Computed values

ordered PtSe0.5S0.5 (P-4m2) was studied in r2SCAN, where its crystallographic density Dx equals 10.34 g/cm3, its decomposition energy (negative if stable) equals 23 meV/atom and its cohesive energy Ec equals 4.66 eV/atom.
Within r2SCAN, the (112) face of SrMgSn (Pnma) is found to have a surface energy of 0.74 J/m².
Within Boltzmann equation in r²SCAN+U, with Mg's mass set to 87.6, MgNi4O8 (R-3m) (temperature: 300, mass of: Mg, mass: 87.6) (remark: without scattering by spins) is found to have a lattice thermal conductivity along the b axis at 300 K (BTE, r2SCAN+U) with the atomic mass of one element modified of 27.81 W/m-K and a c-axis lattice thermal conductivity at 300 K from the Boltzmann transport equation in r2SCAN+U with the atomic mass of one element modified of 8.50 W/m-K.
Within HSE06+D3, In2Se3 (P-3m1) is found to have a calculated direct band gap of 1.17 eV, a crystallographic density Dx of 6.28 g/cm3 and a decomposition energy (negative if stable) of 11 meV/atom. Experimentally, In2Se3 (hexagonal) has a density of 5.8 g/cm³ (298 K). Experimentally, In2Se3 (phase not stated) has a smallest direct gap of 1.42 eV (direct).